DFT results

compound	space group	functional	result
trigonal CaZn₂P₂ (0001) with a cubic SrF₂ (111) overlayer	-	r2SCAN+rVV10	ideal work of separation (W_sep) 0.841 J/m²; shortest interatomic distance across the interface 2.15 Å; dipole potential step across the interface -1.30 eV
Cr₂TbSi₂C	P4/mmm	r²SCAN	volume 13.9 Å^3/atom